| compound | system | theory | remark | mean optical permittivity |
|---|---|---|---|---|
| t-HfO<sub>2</sub> (space group P42/nmc) co-doped with 6.25% Y and 3.12% Ce on cation sites plus 1.56% compensating V_O per O site | stress-free, one quasi-random Hf29Y2CeO63 cell | DFT-HSE06 | not checked against measurements; the tetragonal cell is distorted, and is tetragonal only on average | 4.42 |
| La- and V-codoped o-HfO<sub>2</sub> (Pca2₁), La at 6.25% and V at 6.25% of the cation sublattice | stress-free, one quasi-random Hf28La2V2O64 cell | DFT (LDA) | not checked against measurements | 5.43 |
| Mg-doped polar orthorhombic Hf<sub>0.75</sub>Zr<sub>0.25</sub>O<sub>2</sub> (Pca2₁) with Mg on 6.25% of cation sites and charge-compensating vacancies on 3.12% of O sites | stress-free, one quasi-random Hf23Zr7Mg2O62 cell | DFT-HSE06 | not checked against measurements | 4.35 |
| Ho-doped, O-deficient tetragonal HfO<sub>2</sub> (P42/nmc) with Ho on 18.8% of cation sites and compensating vacancies on 4.69% of O sites | stress-free, one quasi-random Hf26Ho6O61 cell | DFT-r2SCAN | not checked against measurements; the tetragonal cell is distorted, and is tetragonal only on average; nearer to cubic than to tetragonal | 4.58 |